Computed values

With r2SCAN meta-GGA, we obtain for rhombohedral RbNa3Ag8 (R3m) a volume per atom of 21.9 Å3/atom.
With r2SCAN meta-GGA, we obtain for ScAlN2 (Pmc21) a static dielectric constant κ of 11.9.
With r2SCAN meta-GGA, we obtain for the (103) facet of tetragonal Cd4O3Se (I-42m) a surface energy of 0.75 J/m^2.
Calculations on Sc2SbS (P63/mmc) (spin-orbit: if heavy) with the bands' velocities (r²SCAN, with PBEsol's spin-orbit correction) yield a ħω_p (r2SCAN, incl. any SOC correction) of 3.37 eV.
With HSE06 hybrid DFT, we obtain for tetragonal BeZnGe2Sb4 (I-42m) a theoretical density of 5.48 g/cm³ and an E_compound − E_competing phases of 29 meV per atom.
Calculations on monoclinic Ca2Sn3O8 (C2/m) with an optimally tuned hybrid with spin-orbit coupling yield a calculated band gap E_g of 5.32 eV.
Calculations on CuBe2GaSe4 (I-4) with HSE06 hybrid DFT yield a calculated band gap E_g of 2.53 eV.
Calculations on the (10-17) facet of rhombohedral MnCo5Al4 (R-3m) with r2SCAN meta-GGA yield a work function φ of 4.54 eV.